Computed values

formula, case, method, N↑ − N↓ summed over all Ir atoms [electrons], N↑ − N↓ summed over all N atoms [electrons], N↑ − N↓ summed over all Si atoms [electrons]
beta-trisilicon tetranitride, "Ir_Si center, charge 0, spin 1/2, about Cs symmetry", PBEsol on HSE06 geometries, 0.51, 0.42, 0.07